DFT results

Q: What does HSE give for the $\mathrm{Re_{Zn}}$ defect in Zn$_{4}$SeS$_{3}$ [P-43m] (ordered structure, atoms exchanged with the bulk elements) (remark: a hybrid suits this metal reservoir poorly; not checked against measurements)?
A: The formation energy with Fermi level at valence band top (charge -1) is 7.49 eV.

Task: estimate the HSE result for the $\mathrm{Ta_{Sc}}$ defect in cubic Sc$_{2}$O$_{3}$ [Ia-3] (24d site, coordinated by 6 O at 2.12 Å on average, elemental reservoirs) (remark: a hybrid suits this metal reservoir poorly; not checked against measurements).
Answer: formation energy with Fermi level at valence band top (charge -2) 15.42 eV

Task: estimate the r2SCAN+rVV10 with HSE06 band edges result for the $\mathrm{As_{Cd}}$ defect in Mg$_{3}$CdTe$_{4}$ [P-43m] (ordered phase of the alloy, optimal growth conditions for incorporation, chemical potentials of 0 eV (As) and -0.94 eV (Cd) relative to their elemental references) (remark: not checked against measurements).
Answer: formation energy with Fermi level at valence band top (charge +1) 0.12 eV, formation energy with Fermi level at valence band top (charge 0) 1.75 eV, formation energy with Fermi level at valence band top (charge -1) 3.80 eV, formation energy with Fermi level at valence band top (charge -2) 6.58 eV and formation energy with Fermi level in mid gap 1.50 eV

Q: What does r2SCAN with HSE06 band edges give for the $\mathrm{Re_{Mg}}$ defect in MgZn$_{7}$Se$_{8}$ [F-43m] (chemically ordered alloy, μ − μ$_{element}$ = 0 eV for Re and 0 eV for Mg) (remark: not checked against measurements)?
A: The formation energy with Fermi level at valence band top (charge +3) is 3.21 eV, the formation energy with Fermi level at valence band top (charge +2) is 3.41 eV, the formation energy with Fermi level at valence band top (charge +1) is 4.10 eV, the formation energy with Fermi level at valence band top (charge 0) is 5.95 eV, the formation energy with Fermi level at valence band top (charge -1) is 8.91 eV and the formation energy with Fermi level in mid gap is 5.34 eV.

Q: What does HSE give for the $\mathrm{Se_{O}}$ defect in HfSiO$_{4}$ [I4$_{1}$/amd] (Δμ$_{i}$ = 0 for all elements, relative to the elemental phases) (remark: an unsure finite-size correction; not checked against measurements)?
A: The formation energy with Fermi level at valence band top (charge +6) is -3.33 eV.

Task: estimate the r2SCAN with HSE06 band edges result for interstitial Zn in zinc-blende GeSi [F-43m] (in the growth that favours it most, with chemical potentials relative to the elements of 0 eV for Zn) (remark: a lower state may be missing; not checked against measurements).
Answer: formation energy with Fermi level at valence band top (charge +2) 1.96 eV and formation energy with Fermi level at valence band top (charge 0) 2.51 eV

Q: What does r2SCAN with HSE06 band edges + a hydrogenic model with r2SCAN's band mass give for Y on Mg's site in MgZn3Se4 [P-43m] (an ordered alloy, in the growth that favours it most, with chemical potentials relative to the elements of -2.95 eV for Y and -1.24 eV for Mg) (remark: not checked against measurements)?
A: The formation energy with Fermi level at valence band top (charge 0) is 2.12 eV.

Task: estimate the r2SCAN with HSE06 band edges result for As on O's site in HfZrO4 [P-1] (an ordered alloy, on the 2i site with 1 Hf + 2 Zr + 1 O neighbours at a mean 2.20 Å, in the growth that favours it most, with chemical potentials relative to the elements of 0 eV for As and -4.18 eV for O) (remark: not checked against measurements).
Answer: formation energy with Fermi level at valence band top (charge -3) 18.96 eV

Q: What does r2SCAN with HSE06 band edges give for Ce on Al's site in MgAl2O4 spinel [Fd-3m] (with chemical potentials relative to the elements of 0 eV for Ce and 0 eV for Al) (remark: not converged with the cell's size; the defect may not keep this charge in a larger cell; not checked against measurements)?
A: The formation energy with Fermi level at valence band top (charge -2) is 17.61 eV.

Q: What does r2SCAN with HSE06 band edges give for the $\mathrm{B_{O}}$ defect in MgZnO$_{2}$ [Pmc2$_{1}$] (ordered alloy, 2a site coordinated by 2 Mg and 2 Zn at an average distance of 1.98 Å, under the growth conditions most favorable for this defect, Δμ_B = -2.01 eV and Δμ_O = -3.28 eV relative to the elemental phases) (remark: the host itself is unstable; the chemical potentials are unsure; not checked against measurements)?
A: The formation energy with Fermi level at valence band top (charge +2) is -0.01 eV and the formation energy with Fermi level at valence band top (charge +1) is 2.85 eV.

Task: estimate the r2SCAN with HSE06 band edges result for the $\mathrm{P_{O}}$ defect in α-quartz GeO$_{2}$ [P3$_{1}$21] (at chemical potentials of 0 eV (P) and 0 eV (O) with respect to the elemental reference phases) (remark: not converged with the cell's size; an unsure finite-size correction; not checked against measurements).
Answer: formation energy with Fermi level at valence band top (charge +7) -7.85 eV and formation energy with Fermi level at valence band top (charge +6) -6.66 eV

Q: What does r2SCAN+rVV10 with HSE06 band edges give for the $\mathrm{W_{As}}$ defect in monoclinic As$_{2}$Se$_{3}$ [P2$_{1}$/c] (Wyckoff site 4e with 3 Se neighbors at an average distance of 2.43 Å, under the growth conditions most favorable to the defect, Δμ_W = -1.38 eV and Δμ_As = 0 eV relative to the elemental phases) (remark: a lower state may be missing; not checked against measurements)?
A: The formation energy with Fermi level at valence band top (charge -3) is 8.45 eV and the formation energy with Fermi level in mid gap is 3.15 eV.